First-principles data

Crystal & Space group & System & Functional & Remark & Result \\
\hline
Nb3Te4 & P63/m & - & HISS & - & electronic density of states near the Fermi level (within about 0.4 eV) 0.243 states/eV per atom \\
triclinic La$_3$Y$_2$ScTe$_6$ & P-1 & I-for-Te substitution (I$_\text{Te}$) (next to 3 La, 1 Sc and 2 Y), 1 in 18 & r2SCAN meta-GGA & - & electronic density of states near the Fermi level (within about 0.4 eV) 0.686 states/eV per atom \\
orthorhombic FeCoSi & Pnma & - & MVS & - & electronic density of states near the Fermi level (within about 0.4 eV) 0.767 states/eV per atom; DOS spin polarization near E$_F$ -54.00 %; maximum spin magnetic moment on a single atom 2.499 Bohr magnetons \\
hexagonal Ti$_2$PtNiAl$_2$ & P-6m2 & neutral Ti antisite on the Pt site (Ti$_\text{Pt}$), 36-atom cell & HSE06 hybrid DFT & - & electronic density of states near the Fermi level (within about 0.4 eV) 0.516 states/eV per atom \\
Ni3CN & Cmcm & - & AM05 & - & electronic density of states near the Fermi level (within about 0.4 eV) 0.579 states/eV per atom \\
monoclinic FePdSb$_4$ & P2$_1$/c & - & WC & - & electronic density of states near the Fermi level (within about 0.4 eV) 0.644 states/eV per atom \\
TaMoWAl & I4/mmm & - & DFT (PBEsol) & - & electronic density of states near the Fermi level (within about 0.4 eV) 0.895 states/eV per atom; shear modulus (VRH average) 62.71 GPa; isotropic Young's modulus in the Voigt–Reuss–Hill (VRH) scheme 170.9 GPa; max. Γ phonon freq. (computed cell) 333.0 cm-1; E$_{mix}$ (ref. Ta$_2$WAl and Mo$_2$WAl, both P4/mmm) 45.94 meV atom⁻¹; ν$_H$ 0.362 \\
V5RhPt4 & P4/mmm & - & DFT (PBEsol) & - & electronic density of states near the Fermi level (within about 0.4 eV) 0.855 states/eV per atom \\
tetragonal ordered Sr$_{0.5}$Ca$_{0.5}$Bi$_3$ & P4/mmm & Cd-for-Bi substitution (Cd$_\text{Bi}$) (next to 8 Bi and 4 Sr), 1 in 24 & LAK & doubtful & electronic density of states near the Fermi level (within about 0.4 eV) 0.490 states/eV per atom \\
La4AsTe3 & Cmmm & Br substituting for Te (site 2 of 2), 1 in 12 & HSE12 & - & electronic density of states near the Fermi level (within about 0.4 eV) 0.394 states/eV per atom \\
tetragonal CuAl$_2$Se$_4$ & P-42m & neutral Se-site vacancy (V$_\text{Se}$), 28-atom cell & r2SCAN meta-GGA & - & electronic density of states near the Fermi level (within about 0.4 eV) 0.468 states/eV per atom \\
V4GaGe & P4/mmm & - & r2SCAN meta-GGA & - & electronic density of states near the Fermi level (within about 0.4 eV) 0.722 states/eV per atom \\
hexagonal La$_5$Pb$_3$S & P6$_3$/mcm & Ga-for-Pb substitution (Ga$_\text{Pb}$), 1 in 12 & HSEsol & - & electronic density of states near the Fermi level (within about 0.4 eV) 0.490 states/eV per atom \\
Fe6AlGaB & P-6 & - & MS-B86bl & - & electronic density of states near the Fermi level (within about 0.4 eV) 0.591 states/eV per atom; DOS spin polarization near E$_F$ -41.10 %; maximum spin magnetic moment on a single atom 2.425 Bohr magnetons \\
tetragonal Pd$_2$InO$_4$ & I4$_1$/a & - & HSE06 hybrid DFT & - & electronic density of states near the Fermi level (within about 0.4 eV) 0.109 states/eV per atom \\
rhombohedral Ca$_2$S & R-3m & neutral Ca-site vacancy (V$_\text{Ca}$) (3-fold site), 24-atom cell & r2SCAN meta-GGA & - & electronic density of states near the Fermi level (within about 0.4 eV) 0.391 states/eV per atom \\